Task: estimate the r²SCAN on HSE06 geometries result for tungsten at the silicon position in 4H-SiC (4H polytype, charge -1, spin 3/2, on the hexagonal site of Si, about C3v symmetry, nucleus: Si with 4 C at 1.85 to 1.90 Å, 3.13 Å from the atom with the most spin, mean of 3 alike) (remark: the isotropic part lacks core polarization).
Answer: A_iso(²⁹Si) -8.05 MHz and anisotropic HF interaction constant b for ²⁹Si (defined by A∥ = a + 2b) -0.70 MHz

Task: estimate the PBEsol on HSE06 geometries result for a gold substitutional adjacent to a nitrogen substitutional in Si (charge 0, spin 1, about C3v symmetry, nucleus: Si with 4 Si at 2.35 to 2.36 Å, 5.92 Å from the atom with the most spin, mean of 6 alike) (remark: the ground state is unsure; the isotropic part lacks core polarization).
Answer: A_iso(²⁹Si) -11.4 MHz and anisotropic HF interaction constant b for ²⁹Si (defined by A∥ = a + 2b) -2.09 MHz

Task: estimate the PBEsol on HSE06 geometries result for sulfur at the nitrogen position in β-Si3N4 [P63/m] (charge -2, spin 1/2, on the N site with 3 Si at a mean 1.74 Å, about C1 symmetry, nucleus: Si with 3 N at 1.80 to 1.87 Å, 1 S at 2.22 Å and 1 Si at 2.44 Å, 2.87 Å from the atom with the most spin) (remark: this charge is never the stable one; the isotropic part lacks core polarization).
Answer: A_iso(²⁹Si) -80.2 MHz and anisotropic HF interaction constant b for ²⁹Si (defined by A∥ = a + 2b) -9.41 MHz